compound; space group; system; method; result
MoSe2; -; sheet, +1% biaxial strain in its plane; MACE-MPA-0+D3(BJ) (machine-learned potential); "E_strained − E_unstrained 2.543 meV/atom; mean in-plane stress (σ_xx + σ_yy)/2 (negative in compression) 1.261 N/m"
ZnBeSeTe; Pmm2, No. 25; +2.4% (100) biaxial strain; HSE06@PBE; theoretical minimum vertical band gap 1.923 eV
Ti2TaCN2; P3m1, No. 156; -; DFT-PBE; "N(E) within ~0.2 eV of E_F 0.636 states/eV per atom; electron spin polarization in an energy window around E_F 28.82 %; largest on-site spin moment 0.526 μ_B"
In2CTe; R3m, No. 160; +2% (0001) biaxial strain; DFT-PBEsol; "unit cell dimension a 4.026 Å; unit-cell edge length c 21.48 Å; ρ 6.101 g/cc; mean nearest-neighbour distance 2.377 Å; smallest first-neighbour distance of indium 2.173 Å; longest In–neighbour distance in the first coordination sphere 2.347 Å"